Computed values

Compound	Symmetry	Case	Functional	Remark	Result	measured
CaCl2	R-3m	S substituting for Cl, 1 in 32	r2SCAN+D3(BJ)	doubtful: the run may have ended in a false, metastable or unconverged electronic or spin state	calculated width of the largest electronic gap close to E_F 5.096 eV; calculated occupied-unoccupied gap 0.000 eV	undoped CaCl2 (Pnnm): band gap 10.5 eV (single crystal, XPS and quantum yield)
ZnHgSeTe	R3m	neutral Hg vacancy, 28-atom cell	revPBE+D3(BJ)	-	calculated occupied-unoccupied gap 0.000 eV	-
BiBr3	-	two-dimensional crystal	LAK	-	electron affinity 3.90 eV	-
TiS2	Pca21	(110) surface, 12.7 Å film	DFT-r2SCAN	-	specific surface energy 0.35 J/m^2	-
galena (PbS)	Fm-3m	(1 1 0)-oriented surface, 8.3 Å thick	HSEsol	-	calculated electronic band gap 1.90 eV	bulk PbS (Fm-3m): band gap 0.41 eV (direct)
Bi3Sb3Se4Te5	Cm	sheet, 1 layer	HSE06@PBE	-	calculated electronic band gap 1.09 eV	-
S2Se2SnV	Pm	two-dimensional crystal, thickness 1 layer	PET-OMat-S (machine-learned potential)	doubtful: it includes the strain energy of another functional's geometry	formation energy from the elements -0.49 eV per atom	-
SSe3SnTi	Cm	two-dimensional crystal, 3-layer slab	optB86b-vdW	-	energy of cleavage 0.33 J/m^2	-
GeIn2O7Si	Cm	-	MACE-MPA-0 (machine-learned potential)	-	shear modulus (VRH average) 51.87 GPa; Young's modulus (Voigt–Reuss–Hill average) 137.2 GPa; highest Γ-point phonon frequency of the simulation cell 1009 1/cm; ν_H 0.323; longitudinal sound velocity v_l (polycrystalline) 6.202 km/s; polycrystalline transverse sound velocity 3.172 km/s	-
ordered CoGe0.5Si0.5	P21	-	DFT-r2SCAN	-	V/N 11.3 Å³/atom	-
GaSb3Se4Te2	-	two-dimensional crystal	DFT-HSE06	doubtful	electron affinity 4.61 eV	-
Al5Cu3Rh2	Cm	-	DFT-PBE	-	formation energy from the elements -0.50 eV per atom	-
Ag2SnTe3(1 0 0)	Imm2	4.6 Å thick	DFT-PBEsol	-	electron affinity 4.19 eV	-
GeSc4Te7	P-3m1	iodine atom occupying a tellurium lattice site (site 4 of 4), substitution level 1/21	r2SCAN+rVV10	doubtful: the moment doesn't fit the electron count, so bands are partly filled on this k-mesh	net μ_spin per cell 0.625 Bohr magnetons; largest local spin magnetic moment μ_spin 0.065 Bohr magnetons	-
Ti3CrCN3	Cm	-	DFT-PBEsol	-	V/N 9.2 Å³/atom	-
hexagonal La2O3	P-3m1	(0001) surface, 12.1 Å film	DFT-PBEsol	-	ionization energy 5.55 eV	-